gaseous Ru(allyl)2, name: bis(allyl)ruthenium by binary-encounter-Bethe (BEB) theory on G0W0 levels//ωB97X-D3(BJ) (remark: not checked against measurements; a ground state's spin is unsure) => electron-impact ionization rate constant (Maxwellian EEDF, Te = 2 eV) 1.8e-15 m³/s, electron-impact ionization rate constant (Maxwellian EEDF, Te = 3 eV) 1e-14 m³/s, electron-impact ionization rate constant (Maxwellian EEDF, Te = 5 eV) 4.9e-14 m³/s, electron-impact ionization rate constant (Maxwellian EEDF, Te = 10 eV) 2.1e-13 m³/s
gaseous SiMe2(OEt), name: ethoxodimethylsilicon by binary-encounter-Bethe (BEB) theory on G0W0 levels//ωB97X-D3(BJ) (remark: not checked against measurements) => electron-impact ionization rate constant (Maxwellian EEDF, Te = 2 eV) 6e-16 m³/s, electron-impact ionization rate constant (Maxwellian EEDF, Te = 3 eV) 4e-15 m³/s, electron-impact ionization rate constant (Maxwellian EEDF, Te = 5 eV) 2.4e-14 m³/s, electron-impact ionization rate constant (Maxwellian EEDF, Te = 10 eV) 1.2e-13 m³/s